DFT results

Task: estimate the r²SCAN result for AlCo (space group Pm-3m, cubic) (relaxed [111] tensile loading at a fixed hydrostatic pressure of −2 GPa, stress and strain measured from equilibrium at that pressure) (remark: run without spin, though a magnetic state lies lower at the highest stress).
Answer: shortest interatomic distance d(Co–Al) at the highest stress for pairs that were neighbours before straining 2.44 angstrom, maximum Co–Al bond length at peak stress (bonds as defined in the unstrained crystal) 3.06 angstrom, d_min(Co–Co) at peak stress (neighbor pairs of the unstrained lattice) 3.01 angstrom, length of the longest original Co–Co bond at the stress maximum 3.01 angstrom, d_min(Al–Al) at peak stress (neighbor pairs of the unstrained lattice) 3.01 angstrom and length of the longest original Al–Al bond at the stress maximum 3.01 angstrom

Task: estimate the r²SCAN result for substitutional Co on the Ru site of the Σ9(221)[1-10] symmetric tilt grain boundary in CsCl-type RuAl (solute concentration per unit boundary area: 3.75 nm⁻²).
Answer: shortest Co–Al interatomic distance 2.55 angstrom, shortest Co–Ru interatomic distance 2.79 angstrom, q_Bader(Co solute) -0.41 e and additional expansion perpendicular to the boundary plane vs. the clean boundary 0.01 angstrom